When Au1 Zn2 Zr1 (#225) is calculated with PET-OMAD-S (machine-learned potential), the formation energy is -0.4 eV atom⁻¹.
As measured, bulk WS2 (3R, R3m) has a smallest direct gap of 2.06 eV (77 K, A exciton transition energy, exciton binding not added). When a 2D slab of 3R-WS₂ (#160) (2L) is calculated with GW (G0W0@r2SCAN), the computed minimum direct band gap is 2.598 eV.
When Mg2Rh3In (Cmmm) is calculated with HSEsol, the computed energy band gap is 0.0 eV.
When Al3 Ga2 Zr1 (#15) is calculated with HSE06, the density of electronic states g(E) within roughly 0.4 eV on either side of the Fermi level is 0.275 states/eV per atom.
We ran r2SCAN on Na2 Ni1 O4 Pd1 (#10) and found that its formation energy is -1.2 eV atom⁻¹.
When Ca3 S1 Si1 (#74) is calculated with HSE06, the hole eff. mass (directional harmonic avg.) is 0.668 m_0.
We ran optPBE-vdW on In4Al2N3P3 (Cm) and found that its density of electronic states g(E) within roughly 0.4 eV on either side of the Fermi level is 0.105 states/eV per atom.
We ran r2SCAN on neutral Au_In (site 1 of 2) in Ag1 Au15 In4 (#123) (40-atom supercell, referenced to the pure elements) and found that its defect formation enthalpy ΔH_f is 0.4 eV.
When Sc5SiSe4S (C2/m) is calculated with PBEsol, the formation energy is -1.6 eV atom⁻¹.
When a neutral In vacancy (site 1 of 2) in In2GaAl3N6 (R3) (48-atom cell) is calculated with evGW@r2SCAN (remark: doubtful), the computed width of the largest electronic gap close to E_F is 1.557 eV.
We ran r2SCAN+D3(BJ) on Ni5AsTe2 (Fmmm) and found that its density of electronic states g(E) within roughly 0.4 eV on either side of the Fermi level is 0.692 states/eV per atom.
When a (001) film of Au5Cu4 (about 7 Å thick, with Li for the outermost Au) is calculated with PBEsol, the mean nearest-neighbor separation is 2.546 angstrom and the thickness between the outermost atoms is 5.418 angstrom.